First-principles data

polar orthorhombic (Pca21) HfO₂ with Nd on 6.25% of the cation sites and compensating vacancies on 1.56% of the O sites, Hf₃₀Nd₂O₆₃ SQS (one configuration), (111) film strained biaxially by -2%, collective polarization reversal, o-t-o path by PBEsol (remark: not checked against measurements) → switching barrier 60.7 meV per formula unit, energy of the reversed state relative to the start, with the dopants left in place 38.7 meV per formula unit, spontaneous polarization (half the charge switched along c) 50.1 μC/cm²